Measurements on SiO2 (phase not stated) find a formation enthalpy of -910.9 kJ/mol (298 K).
Q: What does SevenNet-0 (machine-learned potential) give for silica (space group C222_1, #20)?
A: The heat of formation is -2.84 eV per atom.